Computed values

Calculations on Ba2ScBiN6 (P4/mmm) (+1.6% [110] uniaxial strain) with AM05 yield a density of states within about 0.2 eV of the Fermi energy of 1.067 states/eV per atom. Calculations on MgRhZn2O6 (R3) (under an applied pressure of 5 GPa) with MN15-L yield a density of states within about 0.2 eV of the Fermi energy of 0.681 states/eV per atom. Calculations on NbTiMoCo (P4mm) with GGA-PBEsol yield a density of states within about 0.2 eV of the Fermi energy of 0.841 states/eV per atom and a mean magnitude of the group velocity on the Fermi surface of 2.473 10⁵ m/s. Calculations on Fe3Ir (Immm) with r²SCAN yield a density of states within about 0.2 eV of the Fermi energy of 0.405 states/eV per atom, a mean magnitude of the group velocity on the Fermi surface of 4.962 10⁵ m/s, a spin polarization around the Fermi energy of -14.29 % and a largest local magnetic moment (spin contribution) of 2.954 μB.